{"formula": "SiO2 on (110)-oriented Si", "case": "Si atom (bonded to 3 O at 1.61 to 1.64 Å and 1 Si at 2.31 Å; 1.5 Å from the defect's centre; 2.1 Å into the amorphous SiO2 from the interface) at an O vacancy (charge 0; 2.5 Å into the amorphous SiO2 from the interface) in a stack", "xc": "r2SCAN ΔSCF on HSE06 geometries", "remark": "atoms' shifts narrowly missed their lab check; one small model of the interface; the frozen core made Si's shifts 12% too large in test molecules", "change in the same atom's Si 2p binding energy on introducing the defect [eV]": -0.83}